DFT results

freestanding (100)-oriented cubic Fm-3m ZrO2 thin film with a thickness of 6 cation layers, H2O coverage of 2 per 26 Å² on each side
functional: r2SCAN+rVV10
remark: not checked against measurements; the film left that phase as it relaxed, and what it became depends on the search; sensitive to the arrangement of H; the k-mesh can miss a band edge
ionisation energy I measured to the upper of the slab's two vacuum levels: 5.93 eV
IE (lower-E_vac face): 5.89 eV
depth of the conduction band minimum below the higher of the two surface vacuum levels: 1.43 eV
electron affinity (EA) on the lower-vacuum-level side: 1.39 eV
calculated energy gap (counting any surface states): 4.50 eV